Computed values

1. sapphire (Al2O3), complex of yttrium at the aluminum position and zirconium at the aluminum position, charge -1, spin 1, about C1 symmetry, nucleus: Zr with 6 O at 2.09 to 2.22 Å, part of the defect and with the most spin: HSE06 hybrid DFT (remark: not checked against measurements; the sign means little, as η is near 1) quadrupole coupling eQVzz/h of ⁹¹Zr -27.3 MHz, field-gradient asymmetry η 0.97